Sc3SbS3 (Cm, no. 8)
functional: r²SCAN
calculated smallest direct gap: 1.574 eV